Calculated properties

Q: What does r2SCAN give for Ga substituting for Sn (site 4 of 4) in SrMg2Sn4 (P-1) (1 in 16)?
A: The substitutional energy is -0.11 eV.

Q: What does rev-vdW-DF2 give for a slab model of the (110) surface of RhPdZnGa (thickness ~8 Å, Cd replacing the outermost Ga atoms) (remark: doubtful)?
A: The workfunction is 4.77 eV.

Task: estimate the PBEsol result for HfZrTaTiO8 (P2).
Answer: mean atomic volume 13.2 A^3/atom

Q: What does PBEsol give for Fe_Co (11-fold site) in Co3Ga4 (R-3m, no. 166) (on 1 of 12 sublattice sites)?
A: The lattice parameter a is 4.004 angstrom, the c is 19.22 angstrom, the avg. dopant–NN distance (11 neighbors) is 2.534 angstrom and the relative change in volume per atom is 0.293 %.